Relaxed structures from a DFT study of these cases:
- a 2-atom Mn cluster on bare ZrN(100)
- a single Mn adatom on bare ZrN(100)
- a 3-atom Mn cluster on bare ZrN(100)
- a 4-atom Mn cluster on bare ZrN(100)
- a 5-atom Mn cluster on bare ZrN(100)
- a 6-atom Mn cluster on bare ZrN(100)

They can include metastable forms and reference structures, such as a clean host or a free molecule. Learned potentials proposed many of the starting structures, and made any amorphous part.

A slab (Mn3N52Zr52, net moment 13.6 μB), relaxed in r2SCAN+rVV10 with the first 52 atoms held:
107
Lattice="11.6696 0 0 0 11.6696 0 0 0 25.4" pbc="T T F"
N 0 0 2
Zr 2.244 0.449 2
N 4.488 0.898 2
Zr 6.732 1.346 2
N 8.977 1.795 2
Zr 11.221 2.244 2
N 1.795 2.693 2
Zr 4.04 3.142 2
N 6.284 3.591 2
Zr 8.528 4.04 2
N 10.772 4.488 2
Zr 1.346 4.937 2
N 3.591 5.386 2
Zr 5.835 5.835 2
N 8.079 6.284 2
Zr 10.323 6.732 2
N 0.898 7.181 2
Zr 3.142 7.63 2
N 5.386 8.079 2
Zr 7.63 8.528 2
N 9.874 8.977 2
Zr 0.449 9.425 2
N 2.693 9.874 2
Zr 4.937 10.323 2
N 7.181 10.772 2
Zr 9.425 11.221 2
Zr 0 0 4.289
N 2.244 0.449 4.289
Zr 4.488 0.898 4.289
N 6.732 1.346 4.289
Zr 8.977 1.795 4.289
N 11.221 2.244 4.289
Zr 1.795 2.693 4.289
N 4.04 3.142 4.289
Zr 6.284 3.591 4.289
N 8.528 4.04 4.289
Zr 10.772 4.488 4.289
N 1.346 4.937 4.289
Zr 3.591 5.386 4.289
N 5.835 5.835 4.289
Zr 8.079 6.284 4.289
N 10.323 6.732 4.289
Zr 0.898 7.181 4.289
N 3.142 7.63 4.289
Zr 5.386 8.079 4.289
N 7.63 8.528 4.289
Zr 9.874 8.977 4.289
N 0.449 9.425 4.289
Zr 2.693 9.874 4.289
N 4.937 10.323 4.289
Zr 7.181 10.772 4.289
N 9.425 11.221 4.289
Zr 2.237 0.453 6.57
N 4.489 0.897 6.609
Zr 6.741 1.357 6.574
N 8.976 1.797 6.631
Zr 11.215 2.248 6.626
N 1.795 2.692 6.64
Zr 4.044 3.139 6.575
N 6.29 3.593 6.648
Zr 8.532 4.04 6.618
N 10.772 4.487 6.591
Zr 1.34 4.934 6.566
N 3.592 5.386 6.613
Zr 5.849 5.83 6.573
N 8.081 6.28 6.63
Zr 10.321 6.727 6.625
N 0.892 7.184 6.64
Zr 3.136 7.633 6.576
N 5.387 8.074 6.605
Zr 7.636 8.515 6.572
N 9.874 8.975 6.649
Zr 0.442 9.425 6.572
N 2.686 9.88 6.61
Zr 4.935 10.323 6.575
N 7.184 10.769 6.611
Zr 9.428 11.228 6.575
N 11.668 0.003 6.652
Zr 4.494 0.884 8.779
N 11.219 2.243 8.835
N 8.524 4.037 8.804
N 1.391 4.949 8.847
Zr 3.591 5.394 8.78
N 10.321 6.732 8.837
Zr 0.937 7.203 8.849
Zr 5.366 8.09 8.774
Zr 2.703 9.881 8.778
Zr 7.161 10.755 8.775
N 2.26 0.435 8.875
N 6.72 1.329 8.888
Zr 8.937 1.746 8.891
Zr 1.845 2.688 8.85
N 4.044 3.14 8.934
Zr 6.247 3.582 8.855
Zr 10.851 4.503 8.851
N 5.822 5.847 8.884
Zr 8.026 6.312 8.892
N 3.142 7.633 8.929
N 7.602 8.539 8.882
Zr 9.865 8.997 8.853
N 0.46 9.447 8.882
N 4.931 10.325 8.925
N 9.41 11.195 8.892
Zr 0.013 11.654 8.857
Mn 11.061 2.397 10.901
Mn 8.757 4.083 10.855
Mn 10.23 6.527 10.901

A slab (Mn3N52Zr52, net moment 3.3 μB), relaxed in r2SCAN+rVV10 with the first 52 atoms held:
107
Lattice="11.6696 0 0 0 11.6696 0 0 0 25.4" pbc="T T F"
N 0 0 2
Zr 2.244 0.449 2
N 4.488 0.898 2
Zr 6.732 1.346 2
N 8.977 1.795 2
Zr 11.221 2.244 2
N 1.795 2.693 2
Zr 4.04 3.142 2
N 6.284 3.591 2
Zr 8.528 4.04 2
N 10.772 4.488 2
Zr 1.346 4.937 2
N 3.591 5.386 2
Zr 5.835 5.835 2
N 8.079 6.284 2
Zr 10.323 6.732 2
N 0.898 7.181 2
Zr 3.142 7.63 2
N 5.386 8.079 2
Zr 7.63 8.528 2
N 9.874 8.977 2
Zr 0.449 9.425 2
N 2.693 9.874 2
Zr 4.937 10.323 2
N 7.181 10.772 2
Zr 9.425 11.221 2
Zr 0 0 4.289
N 2.244 0.449 4.289
Zr 4.488 0.898 4.289
N 6.732 1.346 4.289
Zr 8.977 1.795 4.289
N 11.221 2.244 4.289
Zr 1.795 2.693 4.289
N 4.04 3.142 4.289
Zr 6.284 3.591 4.289
N 8.528 4.04 4.289
Zr 10.772 4.488 4.289
N 1.346 4.937 4.289
Zr 3.591 5.386 4.289
N 5.835 5.835 4.289
Zr 8.079 6.284 4.289
N 10.323 6.732 4.289
Zr 0.898 7.181 4.289
N 3.142 7.63 4.289
Zr 5.386 8.079 4.289
N 7.63 8.528 4.289
Zr 9.874 8.977 4.289
N 0.449 9.425 4.289
Zr 2.693 9.874 4.289
N 4.937 10.323 4.289
Zr 7.181 10.772 4.289
N 9.425 11.221 4.289
Zr 2.235 0.434 6.572
N 4.478 0.895 6.604
Zr 6.728 1.35 6.574
N 8.975 1.798 6.613
Zr 11.22 2.246 6.579
N 1.798 2.691 6.614
Zr 4.045 3.137 6.573
N 6.293 3.592 6.604
Zr 8.537 4.053 6.573
N 10.773 4.495 6.648
Zr 1.336 4.944 6.568
N 3.592 5.387 6.609
Zr 5.849 5.833 6.573
N 8.09 6.288 6.649
Zr 10.33 6.742 6.634
N 0.899 7.179 6.622
Zr 3.13 7.633 6.568
N 5.385 8.078 6.611
Zr 7.64 8.526 6.568
N 9.873 8.979 6.619
Zr 0.441 9.416 6.634
N 2.682 9.869 6.65
Zr 4.923 10.324 6.576
N 7.18 10.77 6.605
Zr 9.434 11.216 6.569
N 0 11.664 6.648
Zr 4.489 0.905 8.775
Zr 8.961 1.793 8.779
Zr 1.811 2.696 8.778
Zr 6.284 3.58 8.775
Zr 3.627 5.365 8.774
N 10.326 6.74 8.815
Zr 5.386 8.081 8.777
N 0.443 9.421 8.814
Zr 7.147 10.793 8.77
Zr 11.666 0.045 8.861
N 2.252 0.459 8.871
N 6.728 1.356 8.924
N 11.222 2.245 8.942
N 4.043 3.131 8.922
N 8.518 4.03 8.873
Zr 10.779 4.451 8.869
N 1.388 4.905 8.86
N 5.844 5.832 8.929
Zr 8.043 6.272 8.861
Zr 0.988 7.118 8.893
N 3.183 7.61 8.861
N 7.599 8.549 8.872
Zr 9.79 9.036 8.878
Zr 2.724 9.879 8.87
N 4.928 10.325 8.931
N 9.388 11.245 8.873
Mn 10.447 6.896 10.771
Mn 0.344 9.251 10.771
Mn 0.707 7.315 12.356

A slab (Mn3N52Zr52, net moment 3.1 μB), relaxed in r2SCAN+rVV10 with the first 52 atoms held:
107
Lattice="11.6696 0 0 0 11.6696 0 0 0 25.4" pbc="T T F"
N 0 0 2
Zr 2.244 0.449 2
N 4.488 0.898 2
Zr 6.732 1.346 2
N 8.977 1.795 2
Zr 11.221 2.244 2
N 1.795 2.693 2
Zr 4.04 3.142 2
N 6.284 3.591 2
Zr 8.528 4.04 2
N 10.772 4.488 2
Zr 1.346 4.937 2
N 3.591 5.386 2
Zr 5.835 5.835 2
N 8.079 6.284 2
Zr 10.323 6.732 2
N 0.898 7.181 2
Zr 3.142 7.63 2
N 5.386 8.079 2
Zr 7.63 8.528 2
N 9.874 8.977 2
Zr 0.449 9.425 2
N 2.693 9.874 2
Zr 4.937 10.323 2
N 7.181 10.772 2
Zr 9.425 11.221 2
Zr 0 0 4.289
N 2.244 0.449 4.289
Zr 4.488 0.898 4.289
N 6.732 1.346 4.289
Zr 8.977 1.795 4.289
N 11.221 2.244 4.289
Zr 1.795 2.693 4.289
N 4.04 3.142 4.289
Zr 6.284 3.591 4.289
N 8.528 4.04 4.289
Zr 10.772 4.488 4.289
N 1.346 4.937 4.289
Zr 3.591 5.386 4.289
N 5.835 5.835 4.289
Zr 8.079 6.284 4.289
N 10.323 6.732 4.289
Zr 0.898 7.181 4.289
N 3.142 7.63 4.289
Zr 5.386 8.079 4.289
N 7.63 8.528 4.289
Zr 9.874 8.977 4.289
N 0.449 9.425 4.289
Zr 2.693 9.874 4.289
N 4.937 10.323 4.289
Zr 7.181 10.772 4.289
N 9.425 11.221 4.289
N 11.668 0.003 6.605
Zr 2.248 0.454 6.574
N 4.489 0.889 6.604
Zr 6.731 1.333 6.576
N 8.977 1.795 6.607
Zr 11.223 2.258 6.577
N 1.795 2.702 6.604
Zr 4.036 3.137 6.574
N 6.285 3.588 6.605
Zr 8.531 4.049 6.569
N 10.768 4.499 6.647
Zr 1.335 4.945 6.57
N 3.588 5.383 6.612
Zr 5.839 5.843 6.57
N 8.076 6.281 6.616
Zr 10.315 6.739 6.637
N 0.892 7.181 6.645
Zr 3.142 7.63 6.582
N 5.391 8.08 6.645
Zr 7.638 8.521 6.637
N 9.878 8.979 6.616
Zr 0.444 9.418 6.57
N 2.695 9.877 6.612
Zr 4.949 10.316 6.57
N 7.185 10.762 6.647
Zr 9.422 11.211 6.569
Zr 0.02 0.035 8.771
Zr 4.479 0.898 8.775
Zr 8.977 1.795 8.775
Zr 1.804 2.693 8.775
Zr 6.264 3.556 8.771
Zr 3.595 5.371 8.778
N 10.317 6.738 8.822
N 7.636 8.523 8.822
Zr 2.689 9.889 8.778
N 2.255 0.453 8.925
N 6.729 1.337 8.932
N 11.224 2.254 8.932
N 4.029 3.137 8.924
N 8.507 4.006 8.873
Zr 10.782 4.453 8.86
N 1.357 4.926 8.868
N 5.81 5.796 8.873
Zr 8.014 6.19 8.871
Zr 0.942 7.185 8.86
N 3.142 7.63 8.946
Zr 5.343 8.075 8.86
Zr 9.939 9.069 8.87
N 0.473 9.464 8.873
N 4.926 10.334 8.868
Zr 7.171 10.807 8.86
N 9.446 11.254 8.873
Mn 10.15 6.847 10.757
Mn 7.803 8.412 10.757
Mn 8.925 7.553 12.827

A slab (Mn3N52Zr52, net moment 11.5 μB), relaxed in RPBE with the first 52 atoms held:
107
Lattice="11.6696 0 0 0 11.6696 0 0 0 25.4" pbc="T T F"
N 0 0 2
Zr 2.244 0.449 2
N 4.488 0.898 2
Zr 6.732 1.346 2
N 8.977 1.795 2
Zr 11.221 2.244 2
N 1.795 2.693 2
Zr 4.04 3.142 2
N 6.284 3.591 2
Zr 8.528 4.04 2
N 10.772 4.488 2
Zr 1.346 4.937 2
N 3.591 5.386 2
Zr 5.835 5.835 2
N 8.079 6.284 2
Zr 10.323 6.732 2
N 0.898 7.181 2
Zr 3.142 7.63 2
N 5.386 8.079 2
Zr 7.63 8.528 2
N 9.874 8.977 2
Zr 0.449 9.425 2
N 2.693 9.874 2
Zr 4.937 10.323 2
N 7.181 10.772 2
Zr 9.425 11.221 2
Zr 0 0 4.289
N 2.244 0.449 4.289
Zr 4.488 0.898 4.289
N 6.732 1.346 4.289
Zr 8.977 1.795 4.289
N 11.221 2.244 4.289
Zr 1.795 2.693 4.289
N 4.04 3.142 4.289
Zr 6.284 3.591 4.289
N 8.528 4.04 4.289
Zr 10.772 4.488 4.289
N 1.346 4.937 4.289
Zr 3.591 5.386 4.289
N 5.835 5.835 4.289
Zr 8.079 6.284 4.289
N 10.323 6.732 4.289
Zr 0.898 7.181 4.289
N 3.142 7.63 4.289
Zr 5.386 8.079 4.289
N 7.63 8.528 4.289
Zr 9.874 8.977 4.289
N 0.449 9.425 4.289
Zr 2.693 9.874 4.289
N 4.937 10.323 4.289
Zr 7.181 10.772 4.289
N 9.425 11.221 4.289
Zr 2.238 0.45 6.611
N 4.489 0.897 6.632
Zr 6.742 1.352 6.61
Zr 4.045 3.139 6.614
N 10.778 4.488 6.622
Zr 1.344 4.937 6.6
N 3.593 5.388 6.635
Zr 5.847 5.833 6.609
Zr 3.138 7.636 6.61
N 5.387 8.078 6.629
Zr 7.636 8.516 6.612
Zr 0.444 9.427 6.614
N 2.687 9.878 6.632
Zr 4.932 10.323 6.609
N 7.182 10.767 6.635
Zr 9.428 11.227 6.615
N 11.667 0.004 6.675
N 8.975 1.796 6.657
Zr 11.211 2.248 6.665
N 1.796 2.692 6.664
N 6.29 3.592 6.668
Zr 8.537 4.041 6.67
N 8.079 6.28 6.657
Zr 10.317 6.723 6.662
N 0.893 7.184 6.664
N 9.873 8.975 6.672
Zr 4.492 0.881 8.829
Zr 3.596 5.397 8.827
Zr 5.361 8.094 8.825
Zr 2.703 9.883 8.829
Zr 7.156 10.751 8.826
Zr 8.925 1.73 8.939
N 11.243 2.235 8.923
Zr 1.854 2.686 8.89
Zr 6.234 3.579 8.886
N 8.5 4.033 8.909
Zr 10.878 4.508 8.912
N 1.401 4.95 8.923
Zr 8.01 6.322 8.939
N 10.342 6.748 8.924
Zr 0.944 7.211 8.887
Zr 9.861 9.002 8.895
Zr 0.014 11.646 8.898
N 2.256 0.437 8.97
N 6.713 1.327 8.974
N 4.041 3.14 9.019
N 5.817 5.848 8.974
N 3.144 7.635 9.007
N 7.601 8.542 8.964
N 0.457 9.441 8.979
N 4.929 10.324 9.002
N 9.406 11.193 8.975
Mn 8.842 4.101 10.807
Mn 10.98 2.428 10.918
Mn 10.168 6.464 10.917

A slab (Mn3N52Zr52, net moment 10.2 μB), relaxed in PBEsol with the first 52 atoms held:
107
Lattice="11.6696 0 0 0 11.6696 0 0 0 25.4" pbc="T T F"
N 0 0 2
Zr 2.244 0.449 2
N 4.488 0.898 2
Zr 6.732 1.346 2
N 8.977 1.795 2
Zr 11.221 2.244 2
N 1.795 2.693 2
Zr 4.04 3.142 2
N 6.284 3.591 2
Zr 8.528 4.04 2
N 10.772 4.488 2
Zr 1.346 4.937 2
N 3.591 5.386 2
Zr 5.835 5.835 2
N 8.079 6.284 2
Zr 10.323 6.732 2
N 0.898 7.181 2
Zr 3.142 7.63 2
N 5.386 8.079 2
Zr 7.63 8.528 2
N 9.874 8.977 2
Zr 0.449 9.425 2
N 2.693 9.874 2
Zr 4.937 10.323 2
N 7.181 10.772 2
Zr 9.425 11.221 2
Zr 0 0 4.289
N 2.244 0.449 4.289
Zr 4.488 0.898 4.289
N 6.732 1.346 4.289
Zr 8.977 1.795 4.289
N 11.221 2.244 4.289
Zr 1.795 2.693 4.289
N 4.04 3.142 4.289
Zr 6.284 3.591 4.289
N 8.528 4.04 4.289
Zr 10.772 4.488 4.289
N 1.346 4.937 4.289
Zr 3.591 5.386 4.289
N 5.835 5.835 4.289
Zr 8.079 6.284 4.289
N 10.323 6.732 4.289
Zr 0.898 7.181 4.289
N 3.142 7.63 4.289
Zr 5.386 8.079 4.289
N 7.63 8.528 4.289
Zr 9.874 8.977 4.289
N 0.449 9.425 4.289
Zr 2.693 9.874 4.289
N 4.937 10.323 4.289
Zr 7.181 10.772 4.289
N 9.425 11.221 4.289
Zr 2.236 0.448 6.55
Zr 6.739 1.353 6.548
Zr 4.045 3.139 6.55
Zr 1.345 4.938 6.537
Zr 5.849 5.834 6.546
Zr 3.139 7.636 6.547
Zr 7.636 8.515 6.55
Zr 4.931 10.324 6.545
N 11.666 0.003 6.611
N 4.488 0.897 6.576
N 8.973 1.794 6.594
Zr 11.21 2.249 6.594
N 1.799 2.692 6.6
N 6.288 3.592 6.605
Zr 8.539 4.042 6.603
N 10.781 4.489 6.555
N 3.596 5.388 6.577
N 8.078 6.282 6.594
Zr 10.316 6.721 6.592
N 0.896 7.186 6.6
N 5.387 8.079 6.575
N 9.873 8.976 6.609
Zr 0.444 9.427 6.553
N 2.688 9.877 6.577
N 7.18 10.767 6.58
Zr 9.428 11.229 6.553
Zr 4.494 0.881 8.726
Zr 3.599 5.398 8.723
Zr 5.36 8.094 8.725
Zr 2.701 9.884 8.728
Zr 7.155 10.749 8.726
Zr 8.911 1.725 8.82
N 11.254 2.229 8.812
Zr 1.86 2.688 8.774
Zr 6.232 3.578 8.773
N 8.495 4.032 8.798
Zr 10.903 4.513 8.793
N 1.416 4.953 8.812
Zr 7.997 6.323 8.821
N 10.35 6.757 8.812
Zr 0.949 7.212 8.773
N 7.598 8.542 8.848
Zr 9.86 9.006 8.781
Zr 0.014 11.642 8.783
N 2.253 0.438 8.862
N 6.71 1.328 8.865
N 4.044 3.14 8.889
N 5.819 5.848 8.864
N 3.146 7.636 8.882
N 0.455 9.439 8.867
N 4.927 10.324 8.879
N 9.402 11.192 8.857
Mn 8.933 4.119 10.586
Mn 10.925 2.481 10.657
Mn 10.143 6.397 10.657

A slab (Mn3N52Zr52, net moment 2.8 μB), relaxed in RPBE with the first 52 atoms held:
107
Lattice="11.6696 0 0 0 11.6696 0 0 0 25.4" pbc="T T F"
N 0 0 2
Zr 2.244 0.449 2
N 4.488 0.898 2
Zr 6.732 1.346 2
N 8.977 1.795 2
Zr 11.221 2.244 2
N 1.795 2.693 2
Zr 4.04 3.142 2
N 6.284 3.591 2
Zr 8.528 4.04 2
N 10.772 4.488 2
Zr 1.346 4.937 2
N 3.591 5.386 2
Zr 5.835 5.835 2
N 8.079 6.284 2
Zr 10.323 6.732 2
N 0.898 7.181 2
Zr 3.142 7.63 2
N 5.386 8.079 2
Zr 7.63 8.528 2
N 9.874 8.977 2
Zr 0.449 9.425 2
N 2.693 9.874 2
Zr 4.937 10.323 2
N 7.181 10.772 2
Zr 9.425 11.221 2
Zr 0 0 4.289
N 2.244 0.449 4.289
Zr 4.488 0.898 4.289
N 6.732 1.346 4.289
Zr 8.977 1.795 4.289
N 11.221 2.244 4.289
Zr 1.795 2.693 4.289
N 4.04 3.142 4.289
Zr 6.284 3.591 4.289
N 8.528 4.04 4.289
Zr 10.772 4.488 4.289
N 1.346 4.937 4.289
Zr 3.591 5.386 4.289
N 5.835 5.835 4.289
Zr 8.079 6.284 4.289
N 10.323 6.732 4.289
Zr 0.898 7.181 4.289
N 3.142 7.63 4.289
Zr 5.386 8.079 4.289
N 7.63 8.528 4.289
Zr 9.874 8.977 4.289
N 0.449 9.425 4.289
Zr 2.693 9.874 4.289
N 4.937 10.323 4.289
Zr 7.181 10.772 4.289
N 9.425 11.221 4.289
Zr 2.236 0.438 6.612
N 4.481 0.895 6.633
Zr 6.728 1.35 6.613
N 8.975 1.798 6.64
Zr 11.221 2.245 6.624
N 1.798 2.691 6.641
Zr 4.044 3.137 6.612
N 6.292 3.592 6.633
Zr 8.536 4.05 6.613
Zr 1.34 4.94 6.61
N 3.595 5.386 6.633
Zr 5.848 5.834 6.615
N 0.902 7.177 6.648
Zr 3.134 7.633 6.608
N 5.385 8.079 6.636
Zr 7.637 8.526 6.608
N 9.87 8.981 6.647
Zr 4.924 10.324 6.616
N 7.177 10.772 6.632
Zr 9.431 11.219 6.61
N 10.773 4.493 6.677
N 8.088 6.287 6.679
Zr 10.329 6.74 6.679
Zr 0.442 9.418 6.679
N 2.683 9.87 6.678
N -0.001 11.666 6.677
Zr 4.49 0.906 8.831
Zr 8.96 1.792 8.834
Zr 1.812 2.696 8.833
Zr 6.283 3.58 8.831
Zr 3.628 5.364 8.823
Zr 5.386 8.079 8.83
Zr 7.147 10.793 8.824
Zr 11.664 0.042 8.918
Zr 10.777 4.45 8.92
Zr 8.045 6.274 8.917
N 10.324 6.737 8.888
Zr 0.993 7.115 8.928
Zr 9.783 9.041 8.92
N 0.443 9.424 8.889
Zr 2.723 9.882 8.919
N 2.252 0.458 8.961
N 6.727 1.356 9.003
N 11.222 2.244 9.03
N 4.045 3.13 9.002
N 8.518 4.031 8.96
N 1.387 4.91 8.956
N 5.846 5.832 9.012
N 3.179 7.607 8.955
N 7.597 8.549 8.959
N 4.928 10.325 9.013
N 9.389 11.246 8.961
Mn 10.476 6.935 10.81
Mn 0.322 9.198 10.808
Mn 11.516 7.879 12.835

A slab (Mn3N52Zr52, net moment 2.3 μB), relaxed in PBEsol with the first 52 atoms held:
107
Lattice="11.6696 0 0 0 11.6696 0 0 0 25.4" pbc="T T F"
N 0 0 2
Zr 2.244 0.449 2
N 4.488 0.898 2
Zr 6.732 1.346 2
N 8.977 1.795 2
Zr 11.221 2.244 2
N 1.795 2.693 2
Zr 4.04 3.142 2
N 6.284 3.591 2
Zr 8.528 4.04 2
N 10.772 4.488 2
Zr 1.346 4.937 2
N 3.591 5.386 2
Zr 5.835 5.835 2
N 8.079 6.284 2
Zr 10.323 6.732 2
N 0.898 7.181 2
Zr 3.142 7.63 2
N 5.386 8.079 2
Zr 7.63 8.528 2
N 9.874 8.977 2
Zr 0.449 9.425 2
N 2.693 9.874 2
Zr 4.937 10.323 2
N 7.181 10.772 2
Zr 9.425 11.221 2
Zr 0 0 4.289
N 2.244 0.449 4.289
Zr 4.488 0.898 4.289
N 6.732 1.346 4.289
Zr 8.977 1.795 4.289
N 11.221 2.244 4.289
Zr 1.795 2.693 4.289
N 4.04 3.142 4.289
Zr 6.284 3.591 4.289
N 8.528 4.04 4.289
Zr 10.772 4.488 4.289
N 1.346 4.937 4.289
Zr 3.591 5.386 4.289
N 5.835 5.835 4.289
Zr 8.079 6.284 4.289
N 10.323 6.732 4.289
Zr 0.898 7.181 4.289
N 3.142 7.63 4.289
Zr 5.386 8.079 4.289
N 7.63 8.528 4.289
Zr 9.874 8.977 4.289
N 0.449 9.425 4.289
Zr 2.693 9.874 4.289
N 4.937 10.323 4.289
Zr 7.181 10.772 4.289
N 9.425 11.221 4.289
Zr 6.728 1.351 6.55
Zr 4.045 3.135 6.548
Zr 1.338 4.942 6.547
Zr 3.131 7.633 6.546
Zr 7.639 8.526 6.546
Zr 9.432 11.219 6.549
Zr 2.237 0.434 6.552
N 4.482 0.894 6.577
N 8.975 1.799 6.584
Zr 11.221 2.246 6.558
N 1.798 2.691 6.584
N 6.29 3.592 6.577
Zr 8.536 4.052 6.552
N 10.774 4.49 6.615
N 3.596 5.384 6.581
Zr 5.849 5.834 6.551
N 8.086 6.288 6.612
Zr 10.331 6.742 6.606
N 0.905 7.175 6.585
N 5.385 8.078 6.581
N 9.869 8.983 6.582
Zr 0.442 9.416 6.606
N 2.687 9.87 6.615
Zr 4.923 10.323 6.553
N 7.176 10.773 6.577
N 11.668 11.668 6.612
Zr 4.487 0.903 8.728
Zr 8.96 1.796 8.731
Zr 1.811 2.693 8.729
Zr 6.286 3.58 8.727
Zr 3.627 5.363 8.726
Zr 5.386 8.081 8.728
Zr 7.149 10.793 8.723
Zr 11.66 0.041 8.798
Zr 10.78 4.458 8.81
N 1.394 4.897 8.831
Zr 8.044 6.278 8.798
N 10.309 6.736 8.775
Zr 1 7.109 8.829
N 3.192 7.604 8.831
N 7.594 8.552 8.844
Zr 9.785 9.041 8.813
N 0.44 9.439 8.776
Zr 2.718 9.876 8.81
N 9.385 11.251 8.846
N 2.25 0.455 8.852
N 6.726 1.355 8.879
N 11.221 2.249 8.893
N 4.046 3.129 8.877
N 8.519 4.035 8.852
N 5.845 5.831 8.882
N 4.926 10.323 8.884
Mn 10.536 6.979 10.605
Mn 0.306 9.133 10.606
Mn 0.599 7.377 12.086

A slab (Mn4N52Zr52), relaxed in r2SCAN+rVV10 with the first 52 atoms held:
108
Lattice="11.6696 0 0 0 11.6696 0 0 0 25.4" pbc="T T F"
N 0 0 2
Zr 2.244 0.449 2
N 4.488 0.898 2
Zr 6.732 1.346 2
N 8.977 1.795 2
Zr 11.221 2.244 2
N 1.795 2.693 2
Zr 4.04 3.142 2
N 6.284 3.591 2
Zr 8.528 4.04 2
N 10.772 4.488 2
Zr 1.346 4.937 2
N 3.591 5.386 2
Zr 5.835 5.835 2
N 8.079 6.284 2
Zr 10.323 6.732 2
N 0.898 7.181 2
Zr 3.142 7.63 2
N 5.386 8.079 2
Zr 7.63 8.528 2
N 9.874 8.977 2
Zr 0.449 9.425 2
N 2.693 9.874 2
Zr 4.937 10.323 2
N 7.181 10.772 2
Zr 9.425 11.221 2
Zr 0 0 4.289
N 2.244 0.449 4.289
Zr 4.488 0.898 4.289
N 6.732 1.346 4.289
Zr 8.977 1.795 4.289
N 11.221 2.244 4.289
Zr 1.795 2.693 4.289
N 4.04 3.142 4.289
Zr 6.284 3.591 4.289
N 8.528 4.04 4.289
Zr 10.772 4.488 4.289
N 1.346 4.937 4.289
Zr 3.591 5.386 4.289
N 5.835 5.835 4.289
Zr 8.079 6.284 4.289
N 10.323 6.732 4.289
Zr 0.898 7.181 4.289
N 3.142 7.63 4.289
Zr 5.386 8.079 4.289
N 7.63 8.528 4.289
Zr 9.874 8.977 4.289
N 0.449 9.425 4.289
Zr 2.693 9.874 4.289
N 4.937 10.323 4.289
Zr 7.181 10.772 4.289
N 9.425 11.221 4.289
N 4.488 0.898 6.545
N 0 0 6.645
Zr 2.239 0.448 6.608
Zr 6.738 1.348 6.608
N 8.977 1.795 6.645
Zr 11.224 2.242 6.573
N 1.795 2.691 6.632
Zr 4.038 3.147 6.608
N 6.282 3.591 6.632
Zr 8.521 4.036 6.571
N 10.769 4.484 6.61
Zr 1.35 4.93 6.571
N 3.591 5.386 6.645
Zr 5.832 5.832 6.573
N 8.074 6.286 6.61
Zr 10.323 6.732 6.57
N 0.902 7.179 6.61
Zr 3.144 7.633 6.573
N 5.386 8.079 6.645
Zr 7.627 8.535 6.571
N 9.877 8.981 6.61
Zr 0.456 9.429 6.571
N 2.695 9.873 6.632
Zr 4.938 10.318 6.608
N 7.182 10.774 6.632
Zr 9.422 11.223 6.573
N 2.229 0.445 8.827
Zr 4.488 0.898 8.76
N 6.748 1.35 8.827
Zr 8.998 1.807 8.84
N 4.035 3.157 8.827
Zr 10.759 4.501 8.773
Zr 3.58 5.407 8.84
Zr 8.091 6.297 8.773
Zr 0.886 7.169 8.773
Zr 5.397 8.057 8.84
Zr 9.887 8.964 8.773
N 4.941 10.308 8.827
Zr 11.648 11.658 8.84
N 11.201 2.258 8.892
Zr 1.747 2.722 8.878
Zr 6.313 3.639 8.877
N 8.537 4.059 8.885
N 1.327 4.946 8.885
N 5.848 5.854 8.892
N 10.323 6.732 8.91
N 3.129 7.611 8.892
N 7.65 8.519 8.885
N 0.44 9.405 8.885
Zr 2.664 9.827 8.877
Zr 7.229 10.742 8.878
N 9.445 11.207 8.892
Mn 2.55 0.507 10.906
Mn 6.427 1.289 10.905
Mn 4.098 2.836 10.906
Mn 4.879 10.629 10.906
